| formula | system | method | remark | shortest bond from adsorbate Ta to surface Al [Å] | Ta-N bond length within the adsorbate [Å] | longest C-N bond length within the adsorbate [Å] |
|---|---|---|---|---|---|---|
| Ta(N(CH3)2) adsorbed on Al-terminated Al3Ta(110) precovered with 17.2 Al per nm² | 1.4 nm² cell | rev-vdW-DF2 | the surface itself rearranges; an adsorbed state may be short-lived | 2.71 | 1.98 | 1.46 |